{"compound": "hydroxylated monoclinic HfO₂(-111) slab carrying 2.3 bridging and 2.3 terminal OH groups per square nanometer", "system": "band of the C-H stretch of CH3 bonded to C (the lower in wavenumber of 2 such; one mode per cell) at the reacting site after the step O-H* + AlEt3 → O-AlEt2* + C2H6, A_cell = 1.3 nm²", "method": "PBEsol", "remark": "the product may have lower forms", "average bond length for the stretching mode [Å]": 1.113}
{"compound": "wurtzite aluminum nitride", "system": "H–Li defect pair (Hᵢ–Li_Al), charge 0, spin 1/2, about Cs symmetry, nucleus: Li with 1 H at 1.83 Å, 4 N at 1.88 to 2.26 Å and 3 Al at 2.50 to 2.62 Å, part of the defect, 2.1 Å from the atom with the most spin", "method": "DD-PBE0 on HSE06 geometries", "isotropic HFCC of ⁷Li [MHz]": 1.07, "⁷Li dipolar hyperfine coupling T (A∥ = a_iso + 2T) [MHz]": 4.13, "⁷Li quadrupolar coupling constant CQ [MHz]": 0.44, "atomic spin population (Voronoi partitioning) [electrons]": 0.037}
{"compound": "hydroxylated α-Al₂O₃(0001) surface with 15.3 bridging OH groups per nm²", "system": "band of the twist of CH2 bonded to two C (the lower in wavenumber of 2 such; one mode per cell) at the reacting site after the step Ru(chd)(CO)3 → Ru(chd)(CO)2* + CO (chd = 1,3-cyclohexadiene), A_cell = 1.4 nm²", "method": "rev-vdW-DF2", "remark": "such values missed their lab check in r2SCAN+rVV10; the product may have lower forms", "harmonic vibrational frequency [cm^-1]": 1168}
{"compound": "HfZrO4", "space_group": "Pc", "system": "Al on Zr's site next to N on O's site, polar orthorhombic phase, Hf and Zr in alternate (001) planes, charge -1, spin 1/2, on the O site with 1 Hf and 2 Zr at a mean 2.11 Å, about C1 symmetry, nucleus: Zr with 6 O at 2.02 to 2.35 Å and 1 N at 2.25 Å, 2.25 Å from the atom with the most spin", "method": "PBEsol on HSE06 geometries", "remark": "the isotropic part is numerically unsure by about 3 MHz; the isotropic part lacks core polarization", "isotropic hyperfine parameter a for zirconium-91 [MHz]": 8.57}
{"compound": "gaseous Cu(CNMe)", "system": "name: (methyl isocyanide)copper", "method": "G0W0@ωB97X-D3(BJ)//ωB97X-D3(BJ)", "remark": "not checked against measurements", "BE of occupied level 1 (levels counted from the highest, degeneracies grouped) [eV]": 5.3, "BE of occupied level 2 (levels counted from the highest, degeneracies grouped) [eV]": 8.3, "BE of occupied level 3 (levels counted from the highest, degeneracies grouped) [eV]": 8.7, "BE of occupied level 4 (levels counted from the highest, degeneracies grouped) [eV]": 9.0, "BE of occupied level 5 (levels counted from the highest, degeneracies grouped) [eV]": 13.7, "BE of occupied level 6 (levels counted from the highest, degeneracies grouped) [eV]": 14.6}
{"compound": "wurtzite-phase Al₀.₆₇Sc₀.₃₃N(0001) layer between two tungsten (110) contacts held at the same potential", "system": "monodomain layer 10 cation planes thick, lower-fraction cation ordered into zigzag chains, abrupt junctions, bcc W strained to be commensurate with the layer", "method": "r²SCAN+rVV10", "remark": "not checked against measurements", "ratio of the out-of-plane polarization in the middle of the film to that of the bulk [%]": 102}
{"compound": "gas-phase silylation reaction Hf(N(CH₃)₂)4 + SiHCl₃ → Hf(N(CH₃)₂)3(SiCl₃) + HN(CH₃)₂", "method": "ωB97M-V//ωB97X-D3(BJ)", "remark": "not checked against measurements; the saddle lies below the separated products", "enthalpy of the singlet transition state relative to the separated reactants at 298 K [kJ mol⁻¹]": 45.9}
{"compound": "aqueous cleavage of the Si-O bond of Si(OH)3-OAs(OH)2 (a cluster model of arsenic-doped oxide) by H3PO4 with H3O⁺", "system": "reactants plus 3 explicit H2O, preformed etchant complex conc. 1 M, associative mechanism", "method": "PBE0-D3(BJ)/SMD//B3LYP-D4", "remark": "this method missed its lab check", "Gibbs free energy of the first transition state (Si-O bond formation and H transfer) relative to the separated reactants at 25 °C [kJ mol⁻¹]": 44.9, "ΔGIM relative to the sum of the isolated reactants (adduct intermediate, T = 25 °C) [kJ mol⁻¹]": 31.8, "Gibbs free energy of TS2 (Si–O bond cleavage with 2 H transfers) relative to the separated reactants at 25 °C [kJ mol⁻¹]": 52.3, "free energy of the product complex with respect to the isolated reactants at 25 °C [kJ mol⁻¹]": 2.1}